{"compound": "bixbyite indium(III) oxide", "system": "As replacing O (As_O), defect charge +1, As relaxes away from the ideal site", "method": "DFT-HSE06", "As–In distance (4th nearest In among the neighbors of As and of its original site) [Å]": 3.24, "As–In stretching force constant for the 4th nearest In among the neighbors of As and of its initial site [eV/Å²]": 0.8}